Simulation summary

| Crystal | System | Theory | Remark | Core-level Zn 2p binding-energy shift (relative to its element's mean in the defect-free film) [eV] |
|---|---|---|---|---|
| amorphous InGaZnO4 | Zn atom (neighbours O at 1.98, 2.03, 2.04 and 2.14 Å; H at 1.71 Å; nearest metal Ga at 2.84 Å; 1.71 Å from the defect) at interstitial H (charge -1; as H on metal; nearest metals Zn at 1.7 Å, Ga at 1.8 Å, Zn at 2.7 Å, Ga at 2.9 Å and Zn at 3.0 Å) | HSE06 ΔSCF on r2SCAN geometries | not checked against measurements; a learned potential made the glass; usually not the lowest form at this charge; without the cell's charged background, about 0.2 eV higher per unit of positive charge | -0.14 |